Computed values

We ran r2SCAN on r2SCAN+rVV10 geometries on an O atom (in C2H6AlO3; bonded to 2 O) of the adsorbed product of the step O-AlMe2* + O3 → O-AlMe(OOOMe)* (earlier: AlMe3 monomer binds at O-H and loses Me as CH4) on hydroxylated α-Al2O3(0001), with 15.3 bridging OH per nm² (coverage 0.73 per nm²) (remark: the product may have lower forms) and found that its Bader charge of O (ground state) is -0.09 e.

We ran r2SCAN on r2SCAN+rVV10 geometries on an O atom (in Cl3H2HfO3Ti; bonded to H, Hf and Ti) of the adsorbed product of the step Hf-O-H* + TiCl4 → Hf-O-TiCl3* + HCl (earlier: HfCl4 binds at O-H and loses Cl as HCl, then H2O replaces the grafted group's Cl with OH, releasing HCl (three times)) on α-cristobalite SiO2(101) with 4.9 single silanols per nm² (coverage 0.61 per nm²) (remark: the product may have lower forms) and found that its Bader charge of O (ground state) is -1.30 e, its Bader charge of O (with the core hole, counting its charge) is -0.96 e and its adsorbate's gain of Bader electrons with the core hole (which overstates the charge transfer) is 0.14.